## tetragonal Zn2GeSe4 (I-42m, tetragonal)
G0W0@r2SCAN results
calculated Eg^QP (G₀W₀): 2.89 eV

## ThTe2I2 (C2/m)
G0W0@r2SCAN results
calculated Eg^QP (G₀W₀): 1.78 eV

## monoclinic TiPbO4 (P2/c, monoclinic)
G0W0@r2SCAN results
calculated Eg^QP (G₀W₀): 2.90 eV

## tetragonal PbCl2F2 (I4/mmm, tetragonal)
G0W0@r2SCAN results
calculated Eg^QP (G₀W₀): 4.09 eV

## orthorhombic Sn2TeO7 (C222_1, orthorhombic)
G0W0@r2SCAN results
calculated Eg^QP (G₀W₀): 2.87 eV

## LiGaSnO4 (P4122)
G0W0@r2SCAN results
calculated Eg^QP (G₀W₀): 5.54 eV

## BiInF8 (P6222)
G0W0@r2SCAN results
calculated Eg^QP (G₀W₀): 5.63 eV

## 4H-silicon carbide
G0W0@r2SCAN results
calculated Eg^QP (G₀W₀): 3.47 eV
measured: band gap = 3.26 eV (4H, 300 K)

## rhombohedral InMgCl3 (R-3, rhombohedral)
G0W0@r2SCAN results
calculated Eg^QP (G₀W₀): 4.85 eV

## rhombohedral Er8Li2H8S9 (R-3m, rhombohedral)
G0W0@r2SCAN results
remark: 4f levels left out
calculated Eg^QP (G₀W₀): 3.05 eV

## monoclinic Sn2TlF5 (P2_1/m, monoclinic), against: Si
G0W0@r2SCAN results
calculated Eg^QP (G₀W₀): 5.26 eV

## PbLaBiO6 (P312)
G0W0@r2SCAN results
calculated Eg^QP (G₀W₀): 3.32 eV

## trigonal Bi2PbO6 (P-31m, trigonal)
G0W0@r2SCAN results
calculated Eg^QP (G₀W₀): 1.52 eV
measured: band gap = 1.92 eV (PbSb2O6 type)

## tetragonal ZrBi2O4Cl2 (I4/mmm, tetragonal)
G0W0@r2SCAN results
calculated Eg^QP (G₀W₀): 3.81 eV

## leiteite zinc metaarsenite
G0W0@r2SCAN results
calculated Eg^QP (G₀W₀): 5.81 eV